Simulation summary

Q: What does r2SCAN give for In on Ga's site next to a vacancy of O in beta-Ga2O3 (space group C2/m) (in its lowest form at each charge) (remark: the pair may not be bound; not checked against measurements)?
A: The lowest eigenvalue of the elastic dipole tensor in charge state +2, with the Fermi level at the VBM (positive for lattice expansion) is 8.6 eV, the middle principal elastic dipole moment at charge +2, Fermi level at VBM (sign convention: positive expands the crystal) is 16.3 eV and the P1 in the +2 charge state for EF = Ev (elastic dipole principal values ordered P1 ≥ P2 ≥ P3, positive for dilatation of the crystal) is 17.6 eV.